DFT results

Na2Au (I4/mcm), (101) surface, 11.2 Å film by DFT (PBE) (remark: doubtful) => density of states within about 0.2 eV of the Fermi level 0.331 states/eV per atom
ZrGe, (10-10)-oriented slab, ca. 10 Å thick, outermost germanium exchanged for silicon by rev-vdW-DF2 (remark: doubtful) => density of states within about 0.2 eV of the Fermi level 0.309 states/eV per atom
CuAsS, (001)-oriented slab, ca. 11 Å thick, outermost arsenic exchanged for silver by PBE+D4 (remark: doubtful) => density of states within about 0.2 eV of the Fermi level 0.087 states/eV per atom
ScRu, (110)-oriented slab, ca. 9 Å thick, outermost scandium exchanged for aluminum by DFT (PBE) => density of states within about 0.2 eV of the Fermi level 1.044 states/eV per atom